Computed values

CsErO2 in P6_3/mmc, #194 / HSE06 (remark: 4f levels left out) / calculated smallest direct band-gap energy Eg,dir: 4.44 eV / calculated fundamental gap including spin–orbit effects: 4.13 eV
ZrPt7 in Fm-3m, #225 / r2SCAN / K0: 250 GPa
ZnNiP2S6 in P2/m, #10 / HSE06 / calculated smallest direct band-gap energy Eg,dir: 2.87 eV
Ta5C3N in Cm, #8 / r2SCAN / density: 14.77 g/cm3 / formation energy with respect to competing phases: 71 meV/atom / atomisation energy per atom: 8.28 eV/atom / DOS at EF: 0.28 per eV per atom
Sc3Al in P6_3/mmc, #194 / r2SCAN / K0: 69 GPa
Sr3TeSe2 in P-3m1, #164, sodium substitutional on strontium (Na_Sr) / r2SCAN+rVV10, against HSE06's band edges / dopant acceptor ionisation energy from the valence-band edge: 0.47 eV / deepest defect level measured from the nearest band edge: 0.47 eV
LuY4Co4Al3 in Cmcm, #63, (010) slab / r2SCAN / work function Φ: 3.54 eV
Ni8Cu3Ga4Sn2Ge2 in R-3m, (0001) surface / r2SCAN / r2SCAN-calculated hydrogen adsorption energy ΔE_H: -0.03 eV / ΔE_ads(CH3) at the r²SCAN level: 0.34 eV / r²SCAN adsorption energy difference ΔE_H − ΔE_CH3: -0.37 eV